DFT results

WSi2 (I4/mmm), B trapped at a vacancy of Si by r2SCAN (remark: not checked against measurements) -> log10 of the vacancies per host atom needed to trap half of the B (100 °C) -44.9, log10 of the vacancies per host atom needed to trap half of the B (400 °C) -25.3, log10 of the vacancies per host atom needed to trap half of the B (800 °C) -16.3
molybdenum interstitial embedded in the layer of an unsupported 2H-WSe$_2$ monolayer by r2SCAN+rVV10 (remark: the same atoms are lower as another defect; not checked against measurements) -> formation energy when neutral (from bcc Mo) 5.16 eV
the reaction Al(acac)Cl2* → AlCl2* + acac* on Al-terminated θ-CuAl2(001), acac: acetylacetonate by optB88-vdW//rev-vdW-DF2 (remark: this method puts whole depositions too far uphill; an adsorbate has partly split; the surface itself rearranges) -> reaction energy (each species adsorbed separately) 0.29 eV
amorphous SiO$_2$ with 4.1 OH per 100 Å² of surface, reaction O-H* + HfCp2Cl2 → O-Hf(C5H5)2Cl* + HCl (HfCp2Cl2 = dichlorobis(cyclopentadienyl)hafnium), 1.45 nm² periodic slab, gas held at 10 Pa by transition-state theory on HSE06-D3(BJ)//r2SCAN+rVV10 (remark: r2SCAN+rVV10 missed its lab check on sticking probabilities; a lower path may exist; one patch of a glass that a learned potential made; the slab has a lower form) -> log10 of the reverse rate constant in s⁻¹ (250 °C) 10.7, log10 of the reaction probability per collision (250 °C) -2.8
amorphous InGaZnO$_4$ with a low mass density of 5.53 g cm⁻³, O atom (bonded to 3 In and 1 Ga; 3.38 Å from the defect) at interstitial H (charge -1; as H on metal; nearest metals In at 1.8 Å, In at 2.1 Å, Zn at 2.9 Å, In at 3.4 Å and In at 3.5 Å) by LAK on r2SCAN geometries (remark: such values missed their lab check; a learned potential made the glass; usually not the lowest form at this charge) -> quadrupole coupling C_Q of ¹⁷O -2.67 MHz
(-111) facet of monoclinic HfO$_2$ bearing 2.3 terminal and 2.3 bridging hydroxyl (OH) groups per square nanometer, reaction O-H* + HfCl4 → O-HfCl3* + HCl, 1.31 nm² periodic slab, gas held at 10 Pa by transition-state theory on rev-vdW-DF2//r2SCAN+rVV10 (remark: this method missed its lab check on sticking probabilities; the saddle may be that of another motion; with estimated vibrations) -> log10 of the net rate per site in s⁻¹, ignoring competing reactions (150 °C) 4.0, log10 of the net rate per site in s⁻¹, ignoring competing reactions (250 °C) 4.1, log10 of the net rate per site in s⁻¹, ignoring competing reactions (350 °C) 4.1, log10 of the net rate per site in s⁻¹, ignoring competing reactions (450 °C) 4.0
As on N's site in free-standing monolayer h-BN by r2SCAN+rVV10 -> most stable charge with Fermi level in mid gap 0.00 e
α-AlF$_3$(11-20) slab, reaction Al* + NH3(g) → Al(NH3)* at a top Al atom (originally bonded to 5 F), 1.39 nm² surface cell by r2SCAN+rVV10 (remark: not checked against measurements) -> reaction energy of the ligand's uptake -2.22 eV
O at the CSL interface of Ru(0001) with two graphene layers, one solute atom in 0.82 nm², cells matched 13:16 at the surfaces, in-plane twist 13.9°, graphene strains -1% and -1% by r2SCAN+rVV10 (remark: not checked against measurements; an idealized interface, with no sites tried inside the graphene) -> segregation energy from an interstitial site in bulk Ru (negative if bound) (most stable site) -2.98 eV
orthorhombic titanium disilicide (Fddd), self-supporting film (orientation (001), thickness 1.7 nm), short axis a, long axis c, 8 layers of atoms, ordered O adsorption on the top surface only, areal density 5.1 at./nm², temperature 300 K, transport direction [1-10] by PBEsol on rescaled r2SCAN geometries (remark: not checked against measurements) -> ballistic conductance per width (Fermi level shifted by -0.2 eV) 11.0 G₀/nm, ballistic conductance per width (Fermi level shifted by -0.1 eV) 10.2 G₀/nm, ballistic conductance per width (Fermi level shifted by +0.1 eV) 9.42 G₀/nm, ballistic conductance per width (Fermi level shifted by +0.2 eV) 9.39 G₀/nm
MoHOF$_3$(ads) → MoOF$_3$(ads) + H(ads) on the Mo(110) surface by harmonic transition-state theory on rev-vdW-DF2 (remark: this method missed its lab check on barriers) -> log10 of the forward rate constant in s⁻¹ (200 °C) 11.1, log10 of the forward rate constant in s⁻¹ (300 °C) 11.5, log10 of the forward rate constant in s⁻¹ (400 °C) 11.9, log10 of the backward rate constant in s⁻¹ (300 °C, per site at unit coverages) 5.2
hexagonal indium phosphide (P6$_3$mc), (0001) ESF, spacing between periodic images d = 51 Å by r2SCAN (remark: not checked against measurements; a shift away from the gap comes only from the repetition) -> calculated band gap narrowing 0.020 eV, valence band edge relative to the perfect crystal's -0.005 eV, conduction band edge relative to the perfect crystal's -0.025 eV